Compound & Symmetry & Case & Method & Remark & Result & expt. \\
\hline
Si₂B₁₁O₁₀S₇ & P3̄, no. 147 & - & r2SCAN+rVV10 & - & volume 13.0 Å³/atom & - \\
Tb6OsIr & Pmc21 & - & r2SCAN meta-GGA & - & density 10.35 g/cm³; energy above competing phases -1 meV/atom; states at Fermi level 0.89 per eV per atom & - \\
YMn₄Cu₂Ge₂ & I4/mmm, no. 139 & - & r2SCAN+rVV10 & - & energy of formation -0.33 eV/atom & - \\
NaOsF6 & Fm-3m & - & r2SCAN meta-GGA & - & calculated least direct gap 2.21 eV & - \\
LiMnP & P4/nmm, no. 129 & - & r2SCAN+rVV10 & - & volume 16.1 Å³/atom & - \\
MnFe2O4 & Cm & - & r2SCAN meta-GGA & - & energy of formation -1.78 eV/atom & MnFe2O4 (spinel, Fd-3m): formation enthalpy -292.8 kcal/mol (298 K, galvanic cell EMF) \\
Fe₂Se₃ & Cc, no. 9 & - & HSE06 hybrid DFT & from a coarse k-mesh & mean altermagnetic splitting in HSE06 0.034 eV & - \\
rutile VO₂ & P4₂/mnm, no. 136 & - & HSE06 hybrid DFT & - & largest atomic moment 0.82 μB; magnetisation 0.40 T; lead of parallel spins over the best other order 4 meV per magnetic atom & - \\
KCrTe₂ & R3̄m, no. 166 & - & r2SCAN+rVV10 & - & net moment 0.75 μB/atom & - \\
KAuP & P6₃/mmc, no. 194 & - & r2SCAN meta-GGA & - & energy of formation -0.43 eV/atom & - \\
La₃HfSb₂As₃ & P6₃/mcm, no. 193 & - & r2SCAN meta-GGA & - & net moment 0.00 μB/atom & - \\
CuPdPtS₃ & P4̄m2, no. 115 & - & r2SCAN meta-GGA & - & volume 18.3 Å³/atom & - \\
ScTi₂Nb & Fm3̄m, no. 225 & - & GGA-PBE & - & net moment 0.00 μB/atom & - \\
Zr₄BeP & I422, no. 97 & - & r2SCAN meta-GGA & - & volume 18.4 Å³/atom & - \\
U₂Al₃C₄ & P6₃/mmc, no. 194 & - & r2SCAN meta-GGA & - & net moment 0.00 μB/atom & - \\
RbSbB₂O₆ & Cc, no. 9 & - & GGA-PBE & - & energy of formation -2.01 eV/atom & - \\
Ta3Si2B4 & Immm & no spin & GGA-PBE & - & density 10.86 g/cm³; cohesive energy 7.08 eV/atom; states at Fermi level 0.24 per eV per atom & - \\
Sr₃CaV₄O₁₂ & I4/mmm, no. 139 & - & r2SCAN meta-GGA & the magnetic order is undecided & largest atomic moment 0.68 μB; magnetisation 0.00 T; size of the spin polarisation at Fermi level 0.0 %; lead of parallel spins over the best other order 0.0 meV per magnetic atom & - \\
TlZn₂InF₆ & Fm3̄m, no. 225 & - & PBE0 & - & calculated band gap 4.58 eV & - \\
K₃CrSe₃ & P6₃/mcm, no. 193 & - & GGA-PBE & - & density 3.02 g/cm³; energy above competing phases 75 meV/atom; cohesive energy 2.96 eV/atom & - \\
Gd₂LuSi₂H₄ & Cmmm, no. 65 & - & r2SCAN meta-GGA & - & net moment 0.00 μB/atom & - \\
KEuTiO₄ & P4/nmm, no. 129 & - & r2SCAN meta-GGA & - & largest atomic moment 5.96 μB; magnetisation 0.73 T; lead of parallel spins over the best other order 6 meV per magnetic atom & - \\
Zr₃Pt & I4̄2m, no. 121 & - & r2SCAN meta-GGA & - & volume 21.0 Å³/atom & - \\
NaHgBi & P4/nmm & - & r2SCAN meta-GGA & - & net moment 0.00 μB/atom & - \\